Computed values

| Formula | Space group | Case | Theory | Computed smallest direct gap [eV] | experiment |
|---|---|---|---|---|---|
| As2O3 | P31c | at 7.5 GPa | HSE06 | 3.572 | As2O3 (monoclinic, P21/c) at ambient pressure: band gap 4.0 eV |